Simulation summary

Q: What does DFT-LDA give for CuFe7C2 [P4/mmm] (-1% biaxial strain in the (001) plane)?
A: The strain normal to the (001) plane is 0.620 %.

Task: estimate the PET-OMAD-S (machine-learned potential) result for trigonal Te [P3121] (-0.75% biaxial strain in the (10-10) plane).
Answer: lowest optical phonon at the zone centre (negative if imaginary) 65.61 cm⁻¹